Simulation summary

LiTl(111) [Pm-3m]/LaOF(101) [P4/nmm]; r²SCAN+rVV10 (remark: this method failed a lab check: work of separation); work of separation: 0.78 J/m²
SrAg5(11-21) [P6/mmm]/Ba3SiO5(110) [I4/mcm]; r²SCAN+rVV10 (remark: this method failed a lab check: work of separation); work of separation: 1.12 J/m²
Mo(111) [Im-3m]/HfSe2(0001) [P-3m1]; r²SCAN+rVV10 (remark: this method failed a lab check: work of separation); work of separation: 1.39 J/m²
Zn(0001) in contact with rhombohedral perovskite-type LaAlO3(10−10); r²SCAN+rVV10 (remark: this method failed a lab check: a work of adhesion's change between two substrates); work of separation: 0.72 J/m²; work of adhesion (at most twice the metal's surface energy): 0.72 J/m²; contact angle: 76 degrees
CdSiAs2(101) [I-42d]/MgSiAs2(101) [I-42d], lattice match 2; r²SCAN+rVV10; work of separation: 1.73 J/m²; shortest distance across: 2.35 Å; interface dipole: 0.23 eV
YSi2(10-10) [P6/mmm]/PbCl2(100) [Pnma]; r²SCAN+rVV10 (remark: this method failed a lab check: work of separation); work of separation: 0.48 J/m²
Co2Si(100) [Pnma]/Ca3SiO(110) [Pnma]; r²SCAN+rVV10 (remark: this method failed a lab check: work of separation); work of separation: 2.30 J/m²
LaSb(100) [Fm-3m]/BaSiF6(11-20) [R-3m]; r²SCAN+rVV10 (remark: this method failed a lab check: work of separation); work of separation: 0.39 J/m²